We ran r2SCAN on an O atom (neighbours Ga at 1.87 Å (which has 3 O), Zn at 2.07 Å (5 O), In at 2.12 Å (6 O), In at 2.31 Å (6 O); 3.12 Å from the defect) at an O vacancy (charge +1; the missing O was bonded to 1 In, 1 Ga and 1 Zn; nearest metals Ga at 1.9 Å, Zn at 2.3 Å, In at 2.6 Å, Zn at 3.0 Å and In at 3.5 Å) in amorphous In-Ga-Zn oxide (In:Ga:Zn = 4:2:3) (remark: a learned potential made the glass; it may ionize in a larger cell; this form is never the stable one in HSE06) and found that its integrated s spin density within the atom's PAW sphere is 0.005 electrons and its p spin population ρp inside the atom's PAW sphere is 0.046 electrons.

When an O atom (neighbours Ga at 1.84 Å (which has 3 O), Ga at 1.84 Å (4 O), Ga at 2.06 Å (5 O); 2.89 Å from the defect) at an O vacancy (charge +1; the missing O was bonded to 1 In and 2 Ga; nearest metals Ga at 1.5 Å, Ga at 1.8 Å, In at 2.2 Å, Ga at 3.4 Å and In at 3.4 Å) in a-InGaZnO (In:Ga:Zn = 1:4:1) is calculated with LAK on r2SCAN geometries (remark: a learned potential made the glass; this form is never the stable one in HSE06), the integrated s spin density within the atom's PAW sphere is 0.006 electrons and the p spin population ρp inside the atom's PAW sphere is 0.048 electrons.

We ran r2SCAN on a Zn atom (neighbours O at 1.95, 1.99, 1.99 and 2.22 Å; nearest metal Ga at 3.03 Å; 2.03 Å from the defect) at an O vacancy (charge +1; the missing O was bonded to 1 In, 1 Ga and 2 Zn; nearest metals Ga at 1.9 Å, Zn at 2.0 Å, In at 2.5 Å, Zn at 2.6 Å and Zn at 3.3 Å) in am-InGaZnO₄ (remark: a learned potential made the glass; it may ionize in a larger cell; this form is never the stable one in HSE06) and found that its integrated s spin density within the atom's PAW sphere is 0.015 electrons, its p spin population ρp inside the atom's PAW sphere is 0.014 electrons and its l = 2 spin population in the atom's PAW augmentation sphere is 0.008 electrons.

When a Zn atom (neighbours O at 1.89, 1.93 and 1.97 Å; nearest metal Zn at 2.77 Å; 2.26 Å from the defect) at an O vacancy (charge +1; the missing O was bonded to 2 In and 2 Zn; nearest metals In at 2.0 Å, Zn at 2.3 Å, Zn at 2.5 Å, In at 2.7 Å and Zn at 3.2 Å) in amorphous ternary oxide containing indium and zinc in a mole ratio of 1 to 2 is calculated with LAK on r2SCAN geometries (remark: a learned potential made the glass; it may ionize in a larger cell; this form is never the stable one in HSE06), the integrated s spin density within the atom's PAW sphere is 0.020 electrons, the p spin population ρp inside the atom's PAW sphere is 0.032 electrons and the l = 2 spin population in the atom's PAW augmentation sphere is 0.012 electrons.

We ran LAK on r2SCAN geometries on an In atom (neighbours O at 2.15, 2.18, 2.24, 2.24, 2.24 and 2.27 Å; nearest metal Ga at 3.16 Å; 5.03 Å from the defect) at an O vacancy holding one H (charge 0; as H on metal; the missing O was bonded to 1 In, 2 Ga and 1 Zn; nearest metals In at 1.8 Å, Ga at 2.0 Å, Zn at 2.2 Å, Ga at 2.5 Å and Ga at 3.5 Å) in a-InGaZnO (In:Ga:Zn = 3:2:1) (remark: a learned potential made the glass; it may ionize in a larger cell; this form is never the stable one in HSE06) and found that its integrated s spin density within the atom's PAW sphere is 0.002 electrons, its p spin population ρp inside the atom's PAW sphere is 0.002 electrons and its l = 2 spin population in the atom's PAW augmentation sphere is 0.001 electrons.

We ran HSE06 on r2SCAN geometries on an O atom (neighbours Zn at 1.96 Å (which has 4 O), Zn at 2.01 Å (4 O), Zn at 2.04 Å (4 O), In at 2.27 Å (5 O); 2.68 Å from the defect) at interstitial H (charge 0; as H on metal; nearest metals Zn at 1.7 Å, Zn at 2.1 Å, Zn at 2.8 Å, Zn at 3.0 Å and Zn at 3.1 Å) in amorphous ternary oxide containing indium and zinc in a mole ratio of 1 to 3 (remark: a learned potential made the glass; the structure isn't a minimum in HSE06; this form is never the stable one in HSE06) and found that its integrated s spin density within the atom's PAW sphere is 0.004 electrons and its p spin population ρp inside the atom's PAW sphere is 0.064 electrons.

We ran r2SCAN on an In atom (neighbours O at 1.98, 2.04, 2.09 and 2.10 Å; nearest metal In at 3.06 Å; 2.56 Å from the defect) at an O vacancy (charge +1; the missing O was bonded to 4 In; nearest metals In at 2.1 Å, In at 2.2 Å, In at 2.6 Å, In at 2.6 Å and In at 3.7 Å) in a-InGaZnO (In:Ga:Zn = 3:1:1) (remark: a learned potential made the glass; the structure isn't a minimum in HSE06; it may ionize in a larger cell; this form is never the stable one in HSE06) and found that its integrated s spin density within the atom's PAW sphere is 0.004 electrons, its p spin population ρp inside the atom's PAW sphere is -0.001 electrons and its l = 2 spin population in the atom's PAW augmentation sphere is 0.000 electrons.

When an In atom (neighbours O at 2.11, 2.11, 2.12, 2.17 and 2.32 Å; nearest metal Zn at 2.89 Å; 2.74 Å from the defect) at interstitial H (charge 0; as H on metal; nearest metals Zn at 1.6 Å, Zn at 1.8 Å, In at 2.7 Å, Zn at 2.9 Å and Zn at 2.9 Å) in amorphous ternary oxide containing indium and zinc in a mole ratio of 1 to 5 is calculated with r2SCAN (remark: a learned potential made the glass; the structure isn't a minimum in HSE06; this form is never the stable one in HSE06), the integrated s spin density within the atom's PAW sphere is -0.002 electrons, the p spin population ρp inside the atom's PAW sphere is -0.002 electrons and the l = 2 spin population in the atom's PAW augmentation sphere is 0.000 electrons.

When an In atom (neighbours O at 2.10, 2.12, 2.22, 2.23, 2.31 and 2.46 Å; nearest metal Zn at 3.14 Å; 4.61 Å from the defect) at interstitial H (charge 0; as H on metal; nearest metals Zn at 1.9 Å, Zn at 2.8 Å, Zn at 3.0 Å, In at 3.0 Å and In at 3.1 Å) in amorphous ternary oxide containing indium and zinc in a mole ratio of 5 to 1 is calculated with LAK on r2SCAN geometries (remark: a learned potential made the glass; this form is never the stable one in HSE06), the integrated s spin density within the atom's PAW sphere is 0.002 electrons, the p spin population ρp inside the atom's PAW sphere is 0.003 electrons and the l = 2 spin population in the atom's PAW augmentation sphere is 0.002 electrons.

We ran HSE06 on r2SCAN geometries on an In atom (neighbours O at 2.09, 2.11, 2.16, 2.20 and 2.25 Å; nearest metal In at 3.20 Å; 3.62 Å from the defect) at an O vacancy holding one H (charge 0; as H on metal; the missing O was bonded to 3 In; nearest metals In at 2.0 Å, In at 2.0 Å, In at 2.7 Å, In at 3.4 Å and In at 3.5 Å) in amorphous ternary oxide containing indium and zinc in a mole ratio of 2 to 1 (remark: a learned potential made the glass; it may ionize in a larger cell; this form is never the stable one in HSE06) and found that its integrated s spin density within the atom's PAW sphere is 0.002 electrons, its p spin population ρp inside the atom's PAW sphere is 0.001 electrons and its l = 2 spin population in the atom's PAW augmentation sphere is 0.001 electrons.

When a Zn atom (neighbours O at 1.96, 2.00, 2.04 and 2.06 Å; nearest metal In at 2.77 Å; 1.62 Å from the defect) at an O vacancy (charge +1; the missing O was bonded to 2 In, 1 Ga and 1 Zn; nearest metals Zn at 1.6 Å, In at 1.9 Å, In at 2.4 Å, Ga at 2.6 Å and Ga at 3.7 Å) in a-InGaZnO (In:Ga:Zn = 2:3:1) is calculated with r2SCAN (remark: a learned potential made the glass; it may ionize in a larger cell; this form is never the stable one in HSE06), the integrated s spin density within the atom's PAW sphere is 0.011 electrons, the p spin population ρp inside the atom's PAW sphere is 0.009 electrons and the l = 2 spin population in the atom's PAW augmentation sphere is 0.013 electrons.

When an O atom (neighbours Ga at 1.84 Å (which has 4 O), Ga at 1.84 Å (3 O), Zn at 2.24 Å (6 O); 3.64 Å from the defect) at an O vacancy (charge +1; the missing O was bonded to 2 Ga and 1 Zn; nearest metals Zn at 1.9 Å, Ga at 2.1 Å, Ga at 2.3 Å, Ga at 3.5 Å and Zn at 3.8 Å) in amorphous Ga-Zn oxide (Ga:Zn = 2:1) is calculated with HSE06 on r2SCAN geometries (remark: a learned potential made the glass; this form is never the stable one in HSE06), the integrated s spin density within the atom's PAW sphere is 0.003 electrons and the p spin population ρp inside the atom's PAW sphere is 0.057 electrons.

We ran LAK on r2SCAN geometries on a Zn atom (neighbours O at 1.91, 1.92 and 1.97 Å; nearest metal Ga at 2.76 Å; 1.77 Å from the defect) at an O vacancy (charge +1; the missing O was bonded to 2 Ga and 1 Zn; nearest metals Ga at 1.6 Å, Zn at 1.8 Å, Ga at 2.1 Å, Zn at 3.4 Å and Zn at 3.4 Å) in amorphous Ga-Zn oxide (Ga:Zn = 1:5) (remark: a learned potential made the glass; this form is never the stable one in HSE06) and found that its integrated s spin density within the atom's PAW sphere is 0.011 electrons, its p spin population ρp inside the atom's PAW sphere is 0.039 electrons and its l = 2 spin population in the atom's PAW augmentation sphere is 0.028 electrons.

We ran LAK on r2SCAN geometries on a Zn atom (neighbours O at 1.90, 1.99, 2.03 and 2.09 Å; nearest metal Ga at 3.03 Å; 4.69 Å from the defect) at an O vacancy holding one H (charge 0; as H on metal; the missing O was bonded to 1 In, 1 Ga and 1 Zn; nearest metals Zn at 1.9 Å, In at 2.2 Å, Ga at 2.9 Å, Zn at 3.3 Å and Zn at 3.7 Å) in a-InGaZnO (In:Ga:Zn = 1:3:2) (remark: a learned potential made the glass; this form is never the stable one in HSE06) and found that its integrated s spin density within the atom's PAW sphere is 0.003 electrons, its p spin population ρp inside the atom's PAW sphere is 0.003 electrons and its l = 2 spin population in the atom's PAW augmentation sphere is 0.002 electrons.

We ran HSE06 on r2SCAN geometries on an O atom (neighbours Zn at 1.98 Å (which has 4 O), In at 2.18 Å (5 O), In at 2.23 Å (6 O), In at 2.29 Å (5 O); 2.73 Å from the defect) at an O vacancy holding one H (charge 0; as H on metal; the missing O was bonded to 2 In, 1 Ga and 1 Zn; nearest metals In at 2.0 Å, In at 2.0 Å, In at 2.6 Å, In at 3.3 Å and Ga at 3.5 Å) in amorphous In-Ga-Zn oxide (In:Ga:Zn = 5:1:3) (remark: a learned potential made the glass; the structure isn't a minimum in HSE06; it may ionize in a larger cell; this form is never the stable one in HSE06) and found that its integrated s spin density within the atom's PAW sphere is 0.013 electrons and its p spin population ρp inside the atom's PAW sphere is 0.050 electrons.

We ran r2SCAN on an In atom (neighbours O at 2.06, 2.11, 2.12, 2.28 and 2.37 Å; nearest metal In at 3.20 Å; 2.33 Å from the defect) at an O vacancy (charge +1; the missing O was bonded to 2 In and 1 Ga; nearest metals In at 2.1 Å, In at 2.3 Å, Ga at 3.3 Å, In at 3.4 Å and In at 3.6 Å) in amorphous ternary oxide containing indium and gallium in a mole ratio of 1 to 1 (remark: a learned potential made the glass; it may ionize in a larger cell; this form is never the stable one in HSE06) and found that its integrated s spin density within the atom's PAW sphere is 0.016 electrons, its p spin population ρp inside the atom's PAW sphere is 0.005 electrons and its l = 2 spin population in the atom's PAW augmentation sphere is 0.002 electrons.

When a Zn atom (neighbours O at 1.90, 1.92 and 1.94 Å; nearest metal Zn at 2.91 Å; 2.16 Å from the defect) at an O vacancy (charge +1; the missing O was bonded to 1 In, 1 Ga and 1 Zn; nearest metals In at 1.9 Å, Zn at 2.2 Å, Ga at 2.8 Å, Zn at 3.1 Å and Zn at 3.3 Å) in amorphous In-Ga-Zn oxide (In:Ga:Zn = 1:1:4) is calculated with HSE06 on r2SCAN geometries (remark: a learned potential made the glass; it may ionize in a larger cell; this form is never the stable one in HSE06), the integrated s spin density within the atom's PAW sphere is 0.007 electrons, the p spin population ρp inside the atom's PAW sphere is 0.005 electrons and the l = 2 spin population in the atom's PAW augmentation sphere is 0.004 electrons.

We ran HSE06 on r2SCAN geometries on a Ga atom (neighbours O at 1.89, 1.90, 2.00, 2.01 and 2.06 Å; nearest metal Ga at 2.96 Å; 2.02 Å from the defect) at an O vacancy (charge +1; the missing O was bonded to 3 Ga; nearest metals Ga at 1.7 Å, Ga at 1.9 Å, Ga at 2.0 Å, Ga at 3.1 Å and Ga at 3.4 Å) in am-Ga₂O₃ (remark: a learned potential made the glass; this form is never the stable one in HSE06) and found that its integrated s spin density within the atom's PAW sphere is 0.007 electrons, its p spin population ρp inside the atom's PAW sphere is 0.007 electrons and its l = 2 spin population in the atom's PAW augmentation sphere is 0.005 electrons.

When an In atom (neighbours O at 2.03, 2.10, 2.12 and 2.15 Å; nearest metal In at 3.04 Å; 2.24 Å from the defect) at an O vacancy (charge +1; the missing O was bonded to 4 In; nearest metals In at 1.8 Å, In at 2.1 Å, In at 2.2 Å, In at 2.6 Å and In at 3.6 Å) in a-InGaZnO (In:Ga:Zn = 4:1:1) is calculated with LAK on r2SCAN geometries (remark: a learned potential made the glass; this form is never the stable one in HSE06), the integrated s spin density within the atom's PAW sphere is 0.003 electrons, the p spin population ρp inside the atom's PAW sphere is 0.005 electrons and the l = 2 spin population in the atom's PAW augmentation sphere is 0.005 electrons.

We ran r2SCAN on an In atom (neighbours O at 2.09, 2.11, 2.18 and 2.53 Å; nearest metal Zn at 3.16 Å; 2.14 Å from the defect) with the most spin in its sphere at an O vacancy (charge +1; the missing O was bonded to 3 In and 1 Zn; nearest metals In at 2.1 Å, In at 2.5 Å, Zn at 2.6 Å, In at 2.9 Å and Zn at 3.4 Å) in amorphous ternary oxide containing indium and zinc in a mole ratio of 1 to 1 (remark: a learned potential made the glass; it may ionize in a larger cell; this form is never the stable one in HSE06) and found that its integrated s spin density within the atom's PAW sphere is 0.128 electrons, its p spin population ρp inside the atom's PAW sphere is 0.071 electrons and its l = 2 spin population in the atom's PAW augmentation sphere is -0.001 electrons.

We ran LAK on r2SCAN geometries on an O atom (neighbours Ga at 1.86 Å (which has 4 O), Ga at 1.86 Å (4 O), In at 2.11 Å (4 O); 3.76 Å from the defect) at an O vacancy holding one H (charge 0; as H on metal; the missing O was bonded to 3 In and 1 Zn; nearest metals In at 2.0 Å, In at 2.1 Å, Zn at 2.4 Å, Zn at 3.2 Å and Zn at 3.2 Å) in amorphous In-Ga-Zn oxide (In:Ga:Zn = 2:1:3) (remark: a learned potential made the glass; it may ionize in a larger cell; this form is never the stable one in HSE06) and found that its integrated s spin density within the atom's PAW sphere is 0.008 electrons and its p spin population ρp inside the atom's PAW sphere is 0.052 electrons.

When a Zn atom (neighbours O at 1.85, 1.86 and 1.98 Å; nearest metal Zn at 2.89 Å; 4.55 Å from the defect) at an O vacancy (charge +1; the missing O was bonded to 1 Ga and 2 Zn; nearest metals Zn at 1.7 Å, Ga at 1.9 Å, Zn at 2.5 Å, Zn at 3.4 Å and Zn at 3.4 Å) in amorphous ternary oxide containing gallium and zinc in a mole ratio of 1 to 2 is calculated with r2SCAN (remark: a learned potential made the glass; this form is never the stable one in HSE06), the integrated s spin density within the atom's PAW sphere is 0.002 electrons, the p spin population ρp inside the atom's PAW sphere is 0.002 electrons and the l = 2 spin population in the atom's PAW augmentation sphere is 0.001 electrons.

When a Ga atom (neighbours O at 1.84, 1.86 and 1.97 Å; nearest metal Zn at 3.02 Å; 1.81 Å from the defect) with the most spin in its sphere at an O vacancy (charge +1; the missing O was bonded to 2 Ga and 1 Zn; nearest metals Ga at 1.8 Å, Zn at 2.0 Å, Ga at 2.7 Å, Ga at 3.2 Å and Ga at 3.7 Å) in amorphous ternary oxide containing gallium and zinc in a mole ratio of 5 to 1 is calculated with LAK on r2SCAN geometries (remark: a learned potential made the glass; this form is never the stable one in HSE06), the integrated s spin density within the atom's PAW sphere is 0.133 electrons, the p spin population ρp inside the atom's PAW sphere is 0.104 electrons and the l = 2 spin population in the atom's PAW augmentation sphere is 0.001 electrons.

When a Ga atom (neighbours O at 1.84, 1.88, 1.92 and 1.92 Å; nearest metal Ga at 2.99 Å; 1.81 Å from the defect) at an O vacancy (charge +1; the missing O was bonded to 3 Ga; nearest metals Ga at 1.8 Å, Ga at 1.8 Å, Ga at 2.1 Å, Ga at 3.6 Å and Ga at 3.7 Å) in amorphous ternary oxide containing indium and gallium in a mole ratio of 1 to 5 is calculated with HSE06 on r2SCAN geometries (remark: a learned potential made the glass; this form is never the stable one in HSE06), the integrated s spin density within the atom's PAW sphere is 0.008 electrons, the p spin population ρp inside the atom's PAW sphere is 0.009 electrons and the l = 2 spin population in the atom's PAW augmentation sphere is 0.007 electrons.